Compound  Symmetry  System  Theory  Remark  Result
Ca2Mg(PO4)2·2H2O  P-1  electrons  HSE06 + spin-orbit coupling  -  absolute Seebeck coefficient S(T = 600 K) at doping level N = 1e+18 cm⁻³ -488 μV/K; absolute Seebeck coefficient S(T = 600 K) at doping level N = 1e+19 cm⁻³ -293 μV/K; absolute Seebeck coefficient S(T = 600 K) at doping level N = 1e+20 cm⁻³ -120 μV/K
monoclinic AgCdAlTe3  Cm  electron carriers  r2SCAN + spin-orbit coupling  The undoped crystal's own electrons and holes change the coefficient by 10 μV/K or more up to 10¹⁸ per cm³ at 900 K, and the second set's often at heavier doping and lower temperature too. Those values hang on the gap, and on giving electrons and holes the same relaxation time. r2SCAN usually makes a gap too narrow. HSE06 gives these bands a gap of 1.22 eV  absolute Seebeck coefficient S(T = 600 K) at doping level N = 1e+18 cm⁻³ -357 μV/K; absolute Seebeck coefficient S(T = 600 K) at doping level N = 1e+19 cm⁻³ -190 μV/K; absolute Seebeck coefficient S(T = 600 K) at doping level N = 1e+20 cm⁻³ -133 μV/K
LiNbO3-type zinc tin trioxide  R3c  p-type transport  r2SCAN + spin-orbit coupling  -  absolute Seebeck coefficient S(T = 600 K) at doping level N = 1e+18 cm⁻³ 827 μV/K; absolute Seebeck coefficient S(T = 600 K) at doping level N = 1e+19 cm⁻³ 629 μV/K; absolute Seebeck coefficient S(T = 600 K) at doping level N = 1e+20 cm⁻³ 431 μV/K; absolute Seebeck coefficient S(T = 600 K) at doping level N = 1e+21 cm⁻³ 236 μV/K
tetragonal SiS2  I-42d  electrons  HSE06 + spin-orbit coupling  -  absolute Seebeck coefficient S(T = 600 K) at doping level N = 1e+18 cm⁻³ -554 μV/K; absolute Seebeck coefficient S(T = 600 K) at doping level N = 1e+19 cm⁻³ -361 μV/K; absolute Seebeck coefficient S(T = 600 K) at doping level N = 1e+20 cm⁻³ -202 μV/K; absolute Seebeck coefficient S(T = 600 K) at doping level N = 1e+21 cm⁻³ -95 μV/K
monoclinic LaPdScSe3  P21/m  p-type transport  HSE06 + spin-orbit coupling  -  absolute Seebeck coefficient S(T = 600 K) at doping level N = 1e+18 cm⁻³ -30 μV/K; absolute Seebeck coefficient S(T = 600 K) at doping level N = 1e+19 cm⁻³ 179 μV/K; absolute Seebeck coefficient S(T = 600 K) at doping level N = 1e+20 cm⁻³ 156 μV/K; absolute Seebeck coefficient S(T = 600 K) at doping level N = 1e+21 cm⁻³ 17 μV/K
Ba3SrS4  Cmmm  electrons  r2SCAN + spin-orbit coupling  -  absolute Seebeck coefficient S(T = 600 K) at doping level N = 1e+18 cm⁻³ -593 μV/K; absolute Seebeck coefficient S(T = 600 K) at doping level N = 1e+19 cm⁻³ -396 μV/K; absolute Seebeck coefficient S(T = 600 K) at doping level N = 1e+20 cm⁻³ -206 μV/K; absolute Seebeck coefficient S(T = 600 K) at doping level N = 1e+21 cm⁻³ -66 μV/K
MgHgCd2Se4  I-42m  electrons  r2SCAN + spin-orbit coupling  -  absolute Seebeck coefficient S(T = 600 K) at doping level N = 1e+18 cm⁻³ -317 μV/K; absolute Seebeck coefficient S(T = 600 K) at doping level N = 1e+19 cm⁻³ -142 μV/K; absolute Seebeck coefficient S(T = 600 K) at doping level N = 1e+20 cm⁻³ -46 μV/K
Ba2ZnGe2O7  P-421m  electrons  r2SCAN + spin-orbit coupling  -  absolute Seebeck coefficient S(T = 600 K) at doping level N = 1e+18 cm⁻³ -464 μV/K; absolute Seebeck coefficient S(T = 600 K) at doping level N = 1e+19 cm⁻³ -270 μV/K; absolute Seebeck coefficient S(T = 600 K) at doping level N = 1e+20 cm⁻³ -105 μV/K
monoclinic Ag(C4H4N2)(NO2)  C2/c  electron carriers  HSE06 + spin-orbit coupling  -  absolute Seebeck coefficient S(T = 600 K) at doping level N = 1e+18 cm⁻³ -653 μV/K; absolute Seebeck coefficient S(T = 600 K) at doping level N = 1e+19 cm⁻³ -456 μV/K; absolute Seebeck coefficient S(T = 600 K) at doping level N = 1e+20 cm⁻³ -266 μV/K; absolute Seebeck coefficient S(T = 600 K) at doping level N = 1e+21 cm⁻³ -120 μV/K
tetragonal Mg2CdZn2Te5  I-4m2  electron carriers  HSE06 + spin-orbit coupling  -  absolute Seebeck coefficient S(T = 600 K) at doping level N = 1e+18 cm⁻³ -342 μV/K; absolute Seebeck coefficient S(T = 600 K) at doping level N = 1e+19 cm⁻³ -160 μV/K; absolute Seebeck coefficient S(T = 600 K) at doping level N = 1e+20 cm⁻³ -54 μV/K
orthorhombic Ba2Cu3P4  Ibam  electron carriers  r2SCAN + spin-orbit coupling  The undoped crystal's own electrons and holes change the coefficient by 10 μV/K or more up to 10²¹ per cm³ at 300 K, up to 10²¹ at 600 K and up to 10²¹ at 900 K, and the second set's often at heavier doping and lower temperature too. Those values, of which some even have their sign reversed, hang on the overlap, and on giving electrons and holes the same relaxation time. r2SCAN can close a real gap. HSE06 gives these bands no gap  absolute Seebeck coefficient S(T = 600 K) at doping level N = 1e+18 cm⁻³ 0 μV/K; absolute Seebeck coefficient S(T = 600 K) at doping level N = 1e+19 cm⁻³ 1 μV/K; absolute Seebeck coefficient S(T = 600 K) at doping level N = 1e+20 cm⁻³ 2 μV/K; absolute Seebeck coefficient S(T = 600 K) at doping level N = 1e+21 cm⁻³ 12 μV/K
trigonal SrAg2Se2  P-3m1  p-type transport  r2SCAN + spin-orbit coupling  The undoped crystal's own electrons and holes change the coefficient by 10 μV/K or more up to 10¹⁸ per cm³ at 900 K, and the second set's often at heavier doping and lower temperature too. Those values hang on the gap, and on giving electrons and holes the same relaxation time. r2SCAN usually makes a gap too narrow. HSE06 gives these bands a gap of 1.39 eV  absolute Seebeck coefficient S(T = 600 K) at doping level N = 1e+18 cm⁻³ 628 μV/K; absolute Seebeck coefficient S(T = 600 K) at doping level N = 1e+19 cm⁻³ 433 μV/K; absolute Seebeck coefficient S(T = 600 K) at doping level N = 1e+20 cm⁻³ 257 μV/K; absolute Seebeck coefficient S(T = 600 K) at doping level N = 1e+21 cm⁻³ 119 μV/K